MoTaAlC [P63mc] by DFT (PBEsol) -> D(E) averaged from about 0.2 eV below to about 0.2 eV above E_F 0.414 states/eV per atom, Hill shear modulus 131.5 GPa, Young's modulus (Voigt–Reuss–Hill average) 324.6 GPa, elastic stiffness c11 361.2 GPa, elastic stiffness c12 91.37 GPa, elastic stiffness c13 149.0 GPa
SnGe3 [P3m1], ε_[11-20] = -3%, uniaxial by DFT (LDA) -> volume 25 Å3/atom
cristobalite-type PNO [I212121], ε_[100] = -0.8%, uniaxial by hybrid DFT (HSE06) -> theoretical bandgap energy 6.7 eV
VMnIn2 [F-43m] by DFT (PBEsol) (remark: doubtful) -> formation energy per atom 0.4 eV per atom
ScCuSi [P63/mmc], +1.6% biaxial strain in the (0001) plane, other dimensions held by hybrid DFT (HSE06) -> theoretical bandgap energy 0.0 eV
Na2POF5 [Imm2] by PBEsol+U (remark: without LO-TO splitting) -> top zone-centre optical mode 1061 cm-1
NaBrF2 [P63/mmc] by BEEF-vdW -> theoretical direct gap E_g,dir 1.568 eV
Co2HfV [P4/mmm] by PBEsol+SOC (remark: doubtful: it includes the strain energy of another functional's geometry) -> mixing energy relative to CoV and CoHf in the Pm-3m structure 66.65 meV/atom